Calculated properties

Q: What does rMS-RPBEl give for BiTeS in C2/m?
A: The calculated band gap is 0.00 eV.

Task: estimate the HSE result for hafnium titanium oxide (HfTi2O) in No. 65.
Answer: calculated band gap 0.00 eV

Task: estimate the HSE result for a (100) slab of AgLaOSe in No. 129 (8.2 Å film).
Answer: calculated band gap 1.81 eV

Q: What does HSE give for SnGe5Si5C in No. 8?
A: The calculated band gap is 0.00 eV.